DFT results

We ran PBEsol+U+SOC on SrFeRuO$_{6}$ (P312, #149) (remark: doubtful: it includes the strain energy of another functional's geometry) and found that its energy relative to the composition-weighted average of SrRu$_{2}$O$_{6}$ and SrFe$_{2}$O$_{6}$ in their P-31m forms is 38.02 meV atom⁻¹.